DFT results

With HSE, we obtain for the (100) surface of Li2GeF6 in P42/mnm (9.2 Å film) a calculated direct band gap of 5.675 eV.